Compound & Space group & System & Functional & Result \\
\hline
GaAg$_2$Ca & Pnma & - & DFT (r2SCAN) & magnetization M 0.00 Bohr magnetons per atom \\
VGe$_2$ & P6$_2$22 & - & DFT (r2SCAN) & magnetization M 0.14 Bohr magnetons per atom \\
MgSbF$_5$ & P2$_1$/c & - & r²SCAN+rVV10 & magnetization M 0.00 Bohr magnetons per atom \\
Ag2CdSiTe4 & I-42m & no spin & r²SCAN+rVV10 & calculated smallest direct gap 0.64 eV \\